Formula	System	Method	Remark	Result
free-standing (110) slab of polar orthorhombic (Pca21) ZrO2 with 7 cation layers	uncapped clean surfaces, c-axis polar	r2SCAN+rVV10	not checked against measurements	mean cation–O bond length for 2-coordinate O on the lower-vacuum-level side 2.01 angstrom; average Bader charge of O bonded to 2 cations at the surface with the lower vacuum level -1.26 e; mean cation–O bond length for 3-coordinate O on the lower-vacuum-level side 2.12 angstrom; average Bader charge of O bonded to 3 cations at the surface with the lower vacuum level -1.32 e
freestanding Hf0.5Zr0.5O2 membrane with (210) faces and 7 cation layers, derived from the antipolar orthorhombic Pbca polymorph	indexed with a = 10.0 Å, b = 5.2 Å, c = 5.1 Å, alternating Hf/Zr layers, no adsorbates	r2SCAN+rVV10	not checked against measurements	average metal–oxygen bond distance for O bonded to 2 cations on the side with the higher vacuum level 2.00 angstrom; mean Bader charge on O atoms coordinated to 2 cations on the higher-vacuum-level face -1.27 e; average metal–oxygen bond distance for O bonded to 3 cations on the side with the higher vacuum level 2.16 angstrom; mean Bader charge on O atoms coordinated to 3 cations on the higher-vacuum-level face -1.32 e
a free-standing (001) film of 4 cation layers cut from monoclinic (P21/c) HfO2	bare	r2SCAN+rVV10	not checked against measurements	mean cation–O bond length for 2-coordinate O at the surface 2.03 angstrom; avg. Bader charge of surface O (CN = 2) -1.27 e; mean cation–O bond length for 3-coordinate O at the surface 2.05 angstrom; avg. Bader charge of surface O (CN = 3) -1.28 e; mean cation–O bond length for 4-coordinate O at the surface 2.24 angstrom; avg. Bader charge of surface O (CN = 4) -1.36 e